DFT results

(11-20)-oriented InGaN2 surface in R-3m, film 9.4 angstroms in thickness by DFT (PBEsol) → mean distance to the nearest neighbour 2.033 Å, distance between the film's outermost nuclei 8.362 Å, shortest distance between two atoms 1.932 Å
marcasite-type RuSb2 in Pnnm, (100) surface, 6.0 Å film by DFT (PBE) → work function 4.46 eV
Mg2GaVP4 in I-4, neutral missing gallium atom (Va(Ga)), 32-atom supercell, elemental reference states by DFT (PBEsol) → formation energy 2.62 eV
HfTiSi2 in Pmc21, (010) surface, 10.3 Å film by DFT (PBE) → work function 3.95 eV
Co3Pd in Pmmm by DFT (PBEsol) → lattice constant a 2.579 Å, lattice constant b 3.496 Å, lattice constant c 5.188 Å, density 10.06 g/cm³, mean distance to the nearest neighbour 2.429 Å, shortest distance between two atoms 2.335 Å
Pb2SnI6 in P-3m1, neutral missing tin atom (v(Sn)), 36-atom supercell, elemental reference states by DFT (PBEsol) (remark: doubtful: it includes the strain energy of another functional's geometry) → formation energy 2.37 eV
Ag in Fm-3m, (001) surface, 8.1 Å film by vdW-DF → work function 4.01 eV; vs lab value: work function = 4.64 eV (fcc, single crystal, (001) face)
(110)-oriented chalcopyrite MgSnAs2 surface, film 6.5 angstroms in thickness by DFT-LDA → ionization energy 5.22 eV
CdZn7S8 in P3m1, phosphorus incorporated on the sulfur sublattice (P(S)) (site 3 of 8), 4.17% P doping by DFT (r2SCAN) → lattice constant a 3.838 Å, lattice constant c 25.40 Å, mean distance from the doped site to its 4 nearest neighbours 2.313 Å, change in volume per atom 0.039 %
anti-ThCr2Si2-type Ce2BiO2 by DFT (PBE) → magnetic moment 0.25 μB per atom
Ge2SnSiO8 in Pmmm by PBE+D3 → hole mass (harmonic mean over directions) 1.628 m_e, shear modulus (Hill average) 120.2 GPa, Young's modulus (Hill average) 301.2 GPa
(010)-oriented MgCdZn2O4 surface in Amm2, film 7.9 angstroms in thickness by DFT (PBEsol) (remark: doubtful: the gap is so narrow that the bands may be crossed or inverted) → computed band gap 0.03 eV